## wurtzite AlN(0001) thin-film capacitor with its top and bottom Au(111) electrodes shorted together, 8 cation planes thick, fcc Au strained to fit the film, abrupt single-domain model
LDA on r²SCAN+rVV10 geometries results
remark: not checked against measurements; the electrode is strained by up to 6.6%
out-of-plane electric field in the film (negative if it opposes the polarization): -6.1 MV/cm

## clean TiN(100), reaction Ru(tmm)(CO)3 → Ru(tmm)(CO)2* + CO* (Ru(tmm)(CO)3 = tricarbonyl(trimethylenemethane)ruthenium) at a full inhibitor layer of butyltrihydroxysilane (bound by Si(nBu)(OH)3 → SiC4H11O3* + ½ H2; 5.6 per nm²), 1.78 nm² cell, gas at 10 Pa
transition-state theory on r²SCAN+rVV10 results
remark: not checked against measurements; a surface atom is drawn up, over an unknown barrier; from a constrained structure, not a true saddle; its electronic state is in doubt; the final products' energy is unknown; with estimated vibrations
log10 of the net rate per site in s⁻¹, ignoring competing reactions (150 °C): -115.4
log10 of the net rate per site in s⁻¹, ignoring competing reactions (250 °C): -93.8
log10 of the net rate per site in s⁻¹, ignoring competing reactions (350 °C): -79.1